formula  system  method  ΔH_298K for the reaction [eV]
reaction Ru(dmpd)2(g) + 3 CH3CH2OH(g) → Ru(s) + 3 CH3CHO(g) + 7 C2H4(g)  dmpd: 2,4-dimethylpentadienyl  CCSD(T) with measured sublimation enthalpies  4.52